Simulation summary

Task: estimate the HSE06 + spin-orbit coupling result for monoclinic CuAgGeSe₃ (Cc).
Answer: mean electron mass 0.10 m_e

Q: What does r2SCAN+rVV10 give for KCaAsI6 (P312)?
A: The mean electron mass is 1.30 m_e.